According to DFT-LDA, ZrIn<sub>3</sub> [I4/mmm, no. 139] has a N(E) within ~0.2 eV of E<sub>F</sub> of 0.342 states/eV per atom and a Fermi-surface average of v<sub>F</sub> of 6.437 10⁵ m/s.
At the DFT-LDA level, TiPtS<sub>2</sub>Se<sub>2</sub> [P-3m1, no. 164] (1.5 GPa) shows a N(E) within ~0.2 eV of E<sub>F</sub> of 0.256 states/eV per atom.